Simulation summary

1. BeCd2SeTe2 (I-4m2): PET-OMat-S (machine-learned potential) energy of formation -0.4 eV/atom